With DFT (r2SCAN), we obtain for Sn substituting for Al (site 3 of 4) in Ru5Rh2Al7 in P2/m (1 in 14) a substitutional energy of 1.4 eV.

With rev-vdW-DF2, we obtain for P$_{2}$PtSc$_{6}$Se$_{3}$ in P$\bar{1}$, No. 2 a density of states within about 0.4 eV of the Fermi energy of 0.501 states/eV per atom.